Simulation summary

## CuBiSb (I4mm), on the lattice of CuInSb
HSE06+D3(BJ) results
remark: doubtful
average Fermi velocity: 10.04 10⁵ m/s

## PtCu3 (Pm-3m), +3% uniaxial strain along [110]
PBEsol results
remark: doubtful
average Fermi velocity: 5.295 10⁵ m/s

## TiPdSi2 (P4/mmm), under biaxial strain of +2% in the (001) plane
LDA results
remark: doubtful
average Fermi velocity: 4.188 10⁵ m/s

## anti-CdI2-type Ta2C, +2.25% shear deformation between [1-100] and [0001]
PBEsol results
average Fermi velocity: 4.030 10⁵ m/s
strain energy per atom: 2.749 meV atom⁻¹
shearing stress (τ): 2.737 GPa

## NbAu2 (P6/mmm), +1% biaxial strain in the (0001) plane
rMS-RPBEl results
remark: doubtful
average Fermi velocity: 5.986 10⁵ m/s

## BaSrIrMg (R3m), biaxially strained by +2.4% in the (0001) plane, cell otherwise fixed
r2SCAN results
remark: doubtful
average Fermi velocity: 3.729 10⁵ m/s

## Si2BGe (C2/m)
LDA results
average Fermi velocity: 8.425 10⁵ m/s

## Mo2GaC (P-6m2)
HSE06 results
average Fermi velocity: 5.748 10⁵ m/s

## AuAg (Pm-3m)
HSE06 results
remark: doubtful
average Fermi velocity: 15.29 10⁵ m/s

## NiAs-type ZrTe
r2SCAN results
remark: doubtful
average Fermi velocity: 3.275 10⁵ m/s

## CsCl-type IrAl, uniaxial strain ε = +1.5% along [001]
HSE06 results
remark: doubtful
average Fermi velocity: 9.079 10⁵ m/s

## CuAg (Pmma)
rSCAN results
remark: doubtful
average Fermi velocity: 10.07 10⁵ m/s

## Ni2CuGa (P4/mmm)
SCAN+rVV10 results
remark: doubtful
average Fermi velocity: 3.694 10⁵ m/s

## CoAg2Cu (P4/mmm)
rSCAN results
remark: doubtful
average Fermi velocity: 5.069 10⁵ m/s
spin polarisation of the electronic states near the Fermi level: -39.17 %

## MgPd2Ag (Fm-3m)
PBEsol results
remark: doubtful
average Fermi velocity: 9.452 10⁵ m/s

## W3In (P4/mmm)
HSE06 results
remark: doubtful
average Fermi velocity: 4.876 10⁵ m/s

## B2 InTe
HSE12s results
average Fermi velocity: 8.209 10⁵ m/s

## VMnAl2 (P4/mmm)
LDA results
remark: doubtful
average Fermi velocity: 3.069 10⁵ m/s

## WMo (Fd-3m)
HSE06 results
remark: doubtful
average Fermi velocity: 5.373 10⁵ m/s

## MgSc2Rh (P4/mmm), constrained to the MgSc2Co lattice
PBEsol results
remark: doubtful
average Fermi velocity: 3.201 10⁵ m/s

## B2 CoGa (Pm-3m)
r2SCAN results
average Fermi velocity: 2.642 10⁵ m/s

## HfTiRuFe (P4mm)
r2SCAN results
remark: doubtful
average Fermi velocity: 3.538 10⁵ m/s

## TiPdHg2 (P4/mmm)
AM05 results
remark: not the ground state; doubtful
average Fermi velocity: 2.984 10⁵ m/s

## In2Pb (Fm-3m)
LDA results
average Fermi velocity: 7.902 10⁵ m/s

## TiRh (P4/mmm), uniaxial strain ε = -3% along [001]
HSE06 results
average Fermi velocity: 5.667 10⁵ m/s

## L12 Au3Cu
TM results
average Fermi velocity: 8.476 10⁵ m/s

## PbSe (Pm-3m)
SCAN results
average Fermi velocity: 4.508 10⁵ m/s

## ScRhPtSn (I-4m2)
WC results
average Fermi velocity: 2.820 10⁵ m/s

## L12 AgCu3 (Pm-3m)
HSE06 results
remark: doubtful
average Fermi velocity: 11.78 10⁵ m/s

## LaBi (P4/mmm), at 3 GPa
PBEsol results
remark: doubtful
average Fermi velocity: 3.734 10⁵ m/s

## SiPd2 (I4/mmm), +3.38% shear deformation between [100] and [001]
LDA results
remark: doubtful
average Fermi velocity: 7.642 10⁵ m/s

## Sr2CoGe (R3m), +2% uniaxial strain along [0001], other dimensions held
PBEsol results
remark: doubtful
average Fermi velocity: 2.617 10⁵ m/s